BeCu2GeTe4 [I-4] by r²SCAN+rVV10 -> hole mass (in the ab plane) 0.40 m_e, hole mass (along c) 0.38 m_e
Cr2MnNiO6 [R3] by r²SCAN+U -> hole mass (in the ab plane) 8.2 m_e, hole mass (along c) 9.8 m_e
WZn2CuO6 [P2_1/c] by DFT (r2SCAN) -> hole mass (along b) 6.0 m_e, hole mass (at 2° from a) 6.8 m_e
GeSe [R3m] by DFT (r2SCAN) -> hole mass (in the ab plane) 0.24 m_e, hole mass (along c) 0.56 m_e
Hf15SiO32 [P1] by DFT (r2SCAN) -> hole mass (at 10° from [110]) 3.5 m_e, hole mass (at 11° from [1−10]) 4.1 m_e, hole mass (at 2° from the normal to the ab plane) 28 m_e
SrBOF3 [P2_1/c] by DFT (r2SCAN) -> hole mass (at 20° from the normal to the bc plane) 5.6 m_e, hole mass (at 20° from c) 9.3 m_e, hole mass (along b) 20 m_e
Cs2Mg3MoF12 [C2/m] by r²SCAN+U -> hole mass (along c) 17 m_e
FeCuI2Cl2 [P1] by r²SCAN+U+rVV10 -> hole mass (at 20° from [101]) 2.7 m_e, hole mass (at 25° from the normal to the ac plane) 5.0 m_e, hole mass (at 14° from [11−1]) 8.8 m_e